Simulation summary

When a (001)-oriented surface of tin sesquiselenide (Sn₂Se₃) [No. 62] (7.1 Å thick film) is calculated with PET-OMAD-S (machine-learned potential), the surface energy γ is 0.11 J/m^2.

We ran HSE06 hybrid DFT on B3 W2(100) surface [No. 44] (9.1 Å thick film) (remark: doubtful: it includes the strain energy of another functional's geometry) and found that its surface energy γ is 3.66 J/m^2.

When orthorhombic tricopper germanide(100) surface (8.3 Å thick film) is calculated with DFT (PBEsol), the surface energy γ is 1.14 J/m^2.

We ran GAM on the (110) surface of CoNi3Cu2 [P4mm] (3.5 Å film) (remark: doubtful: it includes the strain energy of another functional's geometry) and found that its surface energy γ is 1.99 J/m^2.

We ran optB88-vdW on the (010) surface of TaO2 [P21/c] (4.8 Å film) (remark: doubtful: it includes the strain energy of another functional's geometry) and found that its surface energy γ is 1.65 J/m^2.

When O1 Sc2 Zr1(11-20) surface [No. 194] (7.9 Å thick film) is calculated with DFT-LDA (remark: doubtful: it includes the strain energy of another functional's geometry), the surface energy γ is 1.70 J/m^2.

When Ag1 Ce1 Si2(001) surface [No. 63] (8.3 Å thick film) is calculated with vdW-DF2 (remark: doubtful: it includes the strain energy of another functional's geometry), the surface energy γ is 0.86 J/m^2.

We ran DFT (PBEsol) on the (110) surface of LaSb [P4/mmm] (8.8 Å film) and found that its surface energy γ is 0.77 J/m^2.

When C2 Ta1 Zr1(100) surface [No. 129] (9.6 Å thick film) is calculated with vdW-DF-cx (remark: doubtful: it includes the strain energy of another functional's geometry), the surface energy γ is 3.68 J/m^2.

When Al6 Fe1 Ge2(10-10) surface [No. 189] (11.7 Å thick film) is calculated with WC (remark: doubtful: it includes the strain energy of another functional's geometry), the surface energy γ is 0.82 J/m^2.

We ran DFT (PBEsol) on Hf3 N6 Ta1 Ti2(010) surface [No. 12] (9.3 Å thick film) and found that its surface energy γ is 2.73 J/m^2.

When the (110) surface of RbTlS [C2/m] (8.4 Å film) is calculated with PET-OMat-S+D3(BJ) (machine-learned potential), the surface energy γ is 0.27 J/m^2.

We ran r2SCAN meta-GGA on Al1 P3 Si1(001) surface [No. 62] (12.1 Å thick film) and found that its surface energy γ is 0.75 J/m^2.

We ran DFT-LDA on the (10-10) surface of UCoSn [P-62m] (12.0 Å film) (remark: doubtful: it includes the strain energy of another functional's geometry) and found that its surface energy γ is 1.67 J/m^2.

We ran SevenNet-0 (machine-learned potential) on the (100) surface of BaCrS2 [P4/nmm] (11.4 Å film) and found that its surface energy γ is 0.45 J/m^2.

When ZrO2 (amorphous) is measured, the mean surface energy is 0.7 J/m² (surface enthalpy, derived from experimental data). When the (010) surface of orthorhombic-I ZrO2 [Pbca] (10.0 Å film) is calculated with SevenNet-0 (machine-learned potential), the surface energy γ is 1.37 J/m^2.